First-principles data

Within hybrid DFT (HSE06), Fe₈Si₇Ge (R3) (remark: doubtful: it includes the strain energy of another functional's geometry) is found to have an enthalpy of mixing ΔH_mix from the P213 end members FeSi and FeGe of 51.30 meV atom⁻¹. Within MACE-MPA-0 (machine-learned potential), Fe₂SiGe (P2₁) is found to have an enthalpy of mixing ΔH_mix from the P213 end members FeSi and FeGe of 20.88 meV atom⁻¹.